DFT results

When Cu on Al in OFF-type silica with 3 Ge is calculated with r²SCAN-D4, the −ΔE_ads(CO) is 152 kJ mol⁻¹, the −ΔE_ads(N₂) is 71.8 kJ mol⁻¹, the −ΔE_ads(CO₂) is 45.5 kJ mol⁻¹ and the largest free sphere diameter is 5.9 Å.